Simulation summary

HSE06 predicts that rhodium in an interstitial position (Rh_i) in 4H-carborundum (4H polytype, charge 0, spin 1/2, about C1 symmetry, nucleus: Si with 4 C at 1.85 to 2.03 Å and 1 Rh at 2.26 Å, 1.97 Å from the atom with the most spin) (remark: the isotropic part lacks core polarization) has a principal ²⁹Si hyperfine value (smallest in size) of 19.8 MHz, a principal ²⁹Si hyperfine value (middle in size) of 20.7 MHz and a principal ²⁹Si hyperfine value (largest in size) of 21.9 MHz.
HSE06 predicts that a pair made of substitutional gold and vanadium in an interstitial position in c-elemental silicon (charge +2, spin 1, about C2v symmetry, nucleus: Si with 4 Si at 2.35 to 2.42 Å and 1 V at 2.77 Å, 2.77 Å from the atom with the most spin, mean of 4 alike) (remark: the isotropic part lacks core polarization) has a principal ²⁹Si hyperfine value (smallest in size) of 2.01 MHz, a principal ²⁹Si hyperfine value (middle in size) of 3.55 MHz and a principal ²⁹Si hyperfine value (largest in size) of -9.54 MHz.